First-principles data

According to r2SCAN meta-GGA, Cs2LiAl3F12 [R-3m] has a largest ω_LO among the polar modes of 785 cm^-1. At the r²SCAN+U level, CaFe2P4O14 [P-1] shows an rms displacement of P along the a axis at 298 K of 0.070 Å, a square root of the b-axis mean-square displacement of P at 298 K of 0.069 Å, an rms thermal displacement of P atoms parallel to c at 298 K of 0.075 Å, an rms displacement of O along the a axis at 298 K of 0.096 Å, a square root of the b-axis mean-square displacement of O at 298 K of 0.098 Å and an rms thermal displacement of O atoms parallel to c at 298 K of 0.097 Å.